Task: estimate the r2SCAN+D3(BJ) result for orthorhombic LaLu2AlO6(010) surface (Pmn2_1, No. 31) (11.1 Å film).
Answer: IP 4.87 eV

Q: What does DFT-r2SCAN give for rhombohedral Hf3ZrTiN5 (R3m, No. 160)?
A: The lattice parameter a is 3.177 Å and the c-axis lattice parameter is 38.80 Å.

Task: estimate the DFT-HSE06 result for trigonal HgBi2(11-20) surface (P-3m1, No. 164) (9.0 Å film).
Answer: IP 4.47 eV

Task: estimate the r2SCAN+SOC result for a neutral barium-on-calcium antisite in tetragonal BaSr4Ca4 (I4/mmm, No. 139) (27-atom cell).
Answer: density of states N(E) averaged over approximately E_F ± 0.4 eV 1.237 states/eV per atom

Q: What does DFT-PBEsol give for an iron dopant on a nickel site (site 2 of 3) in trigonal Co3Pd2Ni3 (P3m1, No. 156) (8.33% Fe)?
A: The density of states N(E) averaged over approximately E_F ± 0.4 eV is 1.131 states/eV per atom, the spin polarization P close to the Fermi level is -66.11 %, the total magnetization of the cell is 33.28 Bohr magnetons and the highest spin magnetic moment among all atomic sites is 2.797 Bohr magnetons.

Q: What does DFT-PBEsol give for tetragonal BaTiRhP2 (I-4m2, No. 119)?
A: The theoretical energy band gap is 0.00 eV.

Q: What does DFT-HSE06 give for trigonal Cr2SbTe6(11-20) surface (P-31m, No. 162) (3.5 Å film) (remark: not the ground state)?
A: The theoretical energy band gap is 0.00 eV.

Task: estimate the mBEEF result for the (11-20) surface of LaScO3 (P-6m2) (11.9 Å film).
Answer: IP 5.34 eV